{"formula": "alpha-Al2O3", "sg": "R-3c, No. 167", "case": "Fe_i, in the q = +2 charge state", "xc": "r2SCAN", "smallest eigenvalue of the on-site force-constant matrix of Fe [eV/Å²]": 36.2, "on-site force constant of Fe along the intermediate principal axis [eV/Å²]": 36.2, "Fe self-force constant along the stiffest principal axis [eV/Å²]": 39.2}
{"formula": "cubic GaAs", "case": "Fe_i, neutral defect with 2 unpaired electrons", "xc": "r2SCAN", "Fe self-force constant (same in all directions) [eV/Å²]": 3.1}
{"formula": "bixbyite In2O3", "sg": "Ia-3, No. 206", "case": "Fe_In, In site symmetry S6, defect charge 0, unpaired e⁻: 5", "xc": "r2SCAN", "smallest eigenvalue of the on-site force-constant matrix of Fe [eV/Å²]": 7.7, "on-site force constant of Fe along the intermediate principal axis [eV/Å²]": 12.1, "Fe self-force constant along the stiffest principal axis [eV/Å²]": 12.1}
{"formula": "diamond (C)", "case": "Fe_i, -1 charge state with 1 unpaired e⁻", "xc": "HSE06", "remark": "rough, as its spin state depends on the k-points", "smallest eigenvalue of the on-site force-constant matrix of Fe [eV/Å²]": 38.2, "on-site force constant of Fe along the intermediate principal axis [eV/Å²]": 58.2, "Fe self-force constant along the stiffest principal axis [eV/Å²]": 81.5}
{"formula": "4H-SiC", "case": "Fe_C, 4H phase, quasicubic C site, charge-neutral, Fe displaced into an interstitial–vacancy-like configuration", "xc": "PBEsol", "remark": "from a small supercell, whose images affect the defect strongly", "smallest eigenvalue of the on-site force-constant matrix of Fe [eV/Å²]": 12.1, "on-site force constant of Fe along the intermediate principal axis [eV/Å²]": 26.7, "Fe self-force constant along the stiffest principal axis [eV/Å²]": 26.9}
{"formula": "BN", "sg": "F-43m", "case": "interstitial Fe, charge +2", "xc": "HSE06", "remark": "from a small supercell, whose images affect the defect strongly; rough, as a distortion around the defect is nearly unstable", "smallest eigenvalue of the on-site force-constant matrix of Fe [eV/Å²]": 61.3, "on-site force constant of Fe along the intermediate principal axis [eV/Å²]": 61.3, "Fe self-force constant along the stiffest principal axis [eV/Å²]": 62.9}
{"formula": "monoclinic HfO2", "case": "Fe_Hf, defect charge -1, spin magnetic moment 5 μB", "xc": "r2SCAN", "smallest eigenvalue of the on-site force-constant matrix of Fe [eV/Å²]": 10.3, "on-site force constant of Fe along the intermediate principal axis [eV/Å²]": 12.6, "Fe self-force constant along the stiffest principal axis [eV/Å²]": 12.9}
{"formula": "2H-AlN", "case": "Fe_i, defect charge +1, spin magnetic moment 3 μB", "xc": "HSE06", "smallest eigenvalue of the on-site force-constant matrix of Fe [eV/Å²]": 12.5, "on-site force constant of Fe along the intermediate principal axis [eV/Å²]": 19.9, "Fe self-force constant along the stiffest principal axis [eV/Å²]": 19.9}
{"formula": "beta-Si3N4", "case": "Fe_Si, defect charge -2, spin magnetic moment 4 μB", "xc": "PBEsol", "remark": "its small supercell probably lowers the symmetry; sensitive to a small gap between the defect's levels", "smallest eigenvalue of the on-site force-constant matrix of Fe [eV/Å²]": 10.2, "on-site force constant of Fe along the intermediate principal axis [eV/Å²]": 15.7, "Fe self-force constant along the stiffest principal axis [eV/Å²]": 19.9}
{"formula": "cubic BAs", "case": "Fe_i, neutral defect with 2 unpaired electrons", "xc": "r2SCAN", "Fe self-force constant (same in all directions) [eV/Å²]": 10.2}